In_Hf defect near the interface between amorphous HfO2 and the amorphous InGaZn4O7 beneath it, 5-coordinated site (all O) in amorphous HfO2, 0.7 Å away from interface 1; TASK (remark: one site in one model; a metastable level in HSE06; the same calculation in HSE06 missed its lab check); transition level above valence band of amorphous InGaZn4O7 (+1/0) 0.49 eV; transition level above valence band of amorphous InGaZn4O7 (0/-1) 0.51 eV
an O vacancy near the interface of amorphous Al2O3 on amorphous InGaZn4O7, 3.0 Å into the amorphous Al2O3 from interface 1, at a site bonded to 3 Al; TASK (remark: one site in one model; one charge is only metastable; the defect moves or rebonds away from this site; not converged with the cell's size; a lower structure may be missing; the same calculation in HSE06 missed its lab check); transition level above valence band of amorphous InGaZn4O7 (+2/0) 3.08 eV